First-principles data

According to r²SCAN+D3(BJ)-ATM+SOC, a sodium-on-tantalum substitution in TaS2 (space group No. 166) (1/8 substitution) (remark: doubtful: it includes the strain energy of another functional's geometry) has a ΔE_sub of 2.16 eV.
According to LDA, an Al5P2Sb3(100) slab (space group No. 119) (6.2 Å thin film) has a WF of 5.14 eV.
At the PBEsol+SOC level, a MgMnAu2(110) slab (space group No. 123) (4.5 Å thin film) (remark: doubtful) shows an electronic density of states near the Fermi level (within about 0.2 eV) of 0.489 states/eV per atom.
According to r²SCAN+SOC, CaScZnGa (space group No. 216) has a calculated bandgap of 0.00 eV.
At the PBEsol level, K2MgGeSe4 (space group No. 121) shows a calculated minimum direct band gap of 1.857 eV.
According to PBEsol, a neutral calcium monovacancy in Ca6LaTe8 (space group No. 139) (relative to the pure elements, supercell of 30 atoms) has an E_f of 5.51 eV.
According to PBEsol, the (110) surface of Ir4Rh (space group I4/m) (4.3 Å film) has an electronic density of states near the Fermi level (within about 0.2 eV) of 1.856 states/eV per atom.
At the HISS level, Nb4AsP3 (space group No. 8) (remark: doubtful: the average over energy may be far from the value at the Fermi level itself, and can even change the other way) shows an electronic density of states near the Fermi level (within about 0.4 eV) of 0.137 states/eV per atom.